First-principles data

## amorphous In-Ga oxide (In:Ga = 1:5), Ga atom (bonded to 4 O at 1.81 to 1.88 Å) (the higher in coupling of 2 such), defect-free, quenched sample 8
LAK on r2SCAN geometries results
remark: such values missed their lab check; a learned potential made the glass
NQCC C_Q for Ga-71: 17.3 MHz